Calculated properties

## Cs3Hg2NiF9 [P-3m1]
hybrid DFT (HSE06) results
calculated band gap: 3.06 eV

## ThV2O7·2H2O [P-1, No. 2]
hybrid DFT (HSE06) results
calculated band gap: 4.76 eV